Calculated properties

With PBEsol, we obtain for Li3Cl2F (I4/mmm) a shear modulus (Hill average) of 20.88 GPa, a Young's modulus (Hill average) of 50.47 GPa, an elastic constant C11 of 74.10 GPa, an elastic constant C12 of 12.37 GPa and an elastic constant C13 of 16.56 GPa. With PW91, we obtain for IrPtRu2Si4 (Pm) a density of states within about 0.2 eV of the Fermi level of 0.267 states/eV per atom.